Simulation summary

cubic MnZrSrBaO6 [#216] (↑↑↓) was studied in DFT-PBEsol, where its magnetization M equals 0.10 μ_B/atom.
Within DFT-PBEsol, rhombohedral SnNiIrZr [#160] (+1.2% [11-20] uniaxial strain) is found to have a theoretical energy band gap of 0.00 eV.
triclinic YBrClI [#2] (+0.5% [010] uniaxial strain) was studied in rVV10, where its cell volume per atom equals 30.6 A^3/atom.
YCu2Ni2In [P-4m2] was studied in DFT-r2SCAN, where its heat of formation equals -0.32 eV per atom.